First-principles data

Interstitial Ta (Taᵢ) in beta-silicon nitride (charge -2, spin 1/2, about C1 symmetry, nucleus: Ta with 5 N at 2.39 to 2.69 Å and 3 Si at 2.46 to 2.70 Å, part of the defect and with the most spin) was studied in HSE (remark: transition-metal guests' couplings missed their lab check; a lower, rearranged state exists; much of the isotropic part may be the PAW potential's error; the PAW potential made test molecules' isotropic parts too large; the orbital term is left out, and may be large; the isotropic part lacks core polarization; in a test radical the isotropic part was over 25% off the all-electron value), where its ¹⁸¹Ta hyperfine matrix eigenvalue with the smallest absolute value equals 694 MHz, its ¹⁸¹Ta principal hyperfine constant of second-largest magnitude equals 734 MHz and its ¹⁸¹Ta hyperfine tensor principal value of largest magnitude equals 741 MHz. Ta on a lattice site (Ta_Si) in silicon (charge 0, spin 1/2, about D2d symmetry, nucleus: Ta with 4 Si at 2.51 Å, part of the defect and with the most spin) was studied in HSE (remark: transition-metal guests' couplings missed their lab check; much of the isotropic part may be the PAW potential's error; the PAW potential made test molecules' isotropic parts too large; the orbital term is left out, and may be large; the isotropic part lacks core polarization; in a test radical the isotropic part was over 25% off the all-electron value), where its ¹⁸¹Ta hyperfine matrix eigenvalue with the smallest absolute value equals -44.6 MHz, its ¹⁸¹Ta principal hyperfine constant of second-largest magnitude equals -44.7 MHz and its ¹⁸¹Ta hyperfine tensor principal value of largest magnitude equals -173 MHz.